MACE-MPA-0 (machine-learned potential) predicts that the (010) surface of MnP-type PtGe (space group Pnma, orthorhombic) (slab thickness = 5.5 Å) has a surface energy of 1.0 J/m². AM05 predicts that the (0001) surface of rhombohedral W₄Mo (space group R3̄m, rhombohedral) (slab thickness = 4.5 Å) (remark: doubtful: it includes the strain energy of another functional's geometry) has a surface energy of 4.1 J/m². r2SCAN predicts that the (010) surface of orthorhombic ScAlN₂ (space group Pmmn, orthorhombic) (slab thickness = 8.7 Å) (remark: doubtful: it includes the strain energy of another functional's geometry) has a surface energy of 1.1 J/m². PBE predicts that the (110) surface of zinc blende CuCl (space group F4̄3m, cubic) (slab thickness = 5.8 Å) (remark: doubtful: the cells may differ in a second way, such as a distortion that only some of them made, so their differences needn't come from the stated change) has a surface energy of -0.1 J/m². MACE-MPA-0 (machine-learned potential) predicts that the (100) surface of tetragonal NbSiAs (space group P4/nmm, tetragonal) (slab thickness = 13.9 Å) has a surface energy of 1.9 J/m². PET-OMAD-S (machine-learned potential) gives the (112̄0) surface of hexagonal NbP (space group P6̄m2, hexagonal) (slab thickness = 4.9 Å) a surface energy of 2.3 J/m². PBEsol predicts that the (010) surface of orthorhombic PtNiSi₂ (space group Pmc2₁, orthorhombic) (slab thickness = 11.7 Å) (remark: doubtful: it includes the strain energy of another functional's geometry) has a surface energy of 2.4 J/m². PBEsol gives the (001) surface of monoclinic HfO2 (space group P21/c) (5.2 Å film) a surface energy of 1.5 J/m².